compound, space group, system, theory, remark, result
Cu2AlInSe4, I-4, -, PET-OMAD-S (machine-learned potential), -, elastic Debye temperature θ_D 243.6 K
3R-WS2, R3m, "isolated sheet, 4 layers", HSE06@PBE, doubtful, EA 3.58 eV
In2SeS, R3m, -, PBE+D3, -, directionally averaged hole effective mass (harmonic mean) 0.211 m₀
NbTaCN, Pmm2, -, DFT-PBEsol, -, D(E) averaged from about 0.4 eV below to about 0.4 eV above E_F 0.385 states/eV per atom
MoTiN2, P3m1, "V(N)^{0} defect (site 4 of 4), 32-atom cell, from the pure elements", DFT-PBEsol, -, defect formation enthalpy ΔH_f 3.32 eV
Cd2ZnHgTe4, Cm, -, SevenNet-0+D3(BJ) (machine-learned potential), -, formation energy per atom -0.30 eV per atom
B1 ScN, -, "(001) surface, 9.0 Å film", DFT-PBE, -, EA 3.44 eV
Zr4V3TaC4N4, P3m1, -, DFT-r2SCAN, -, D(E) averaged from about 0.4 eV below to about 0.4 eV above E_F 0.426 states/eV per atom; degree of spin polarisation around E_F 5.98 %; largest local spin magnetic moment μ_spin 0.650 μ_B